First-principles data

formula, space group, system, functional, result
Cl2 I4 Rb2 Zr1, C2/m, -, hybrid DFT (HSE06), a 13.21 Å; unit cell dimension b 8.268 Å; lattice parameter c 6.773 Å; theoretical density 3.841 g/cc; average nearest-neighbor distance ⟨dNN⟩ 2.877 Å; angle between the a and c axes of the conventional cell 100.6 deg
Ba1 O7 Te2 Zn1, Ama2, -2% biaxial strain in the (001) plane, hybrid DFT (HSE06), computed minimum direct band gap 3.843 eV; elastic strain energy 7.426 meV per atom; average of the two in-plane principal stresses (tension taken as positive) -4.276 GPa